Computed values

C substituting for Ga near the interface of Al2O3 with the cation-terminated In0.5Ga0.5As(001) surface, 2.9 Å into the In0.5Ga0.5As from interface 1, the upper cation-terminated (001) face of In0.5Ga0.5As against Al2O3 | TASK (remark: one site in one model; a metastable level in HSE06; includes a wider rearrangement of the stack; the defect moves or rebonds away from this site; the same calculation in HSE06 missed its lab check) | ε(+1/0) − E_VBM, In0.5Ga0.5As: 0.41 eV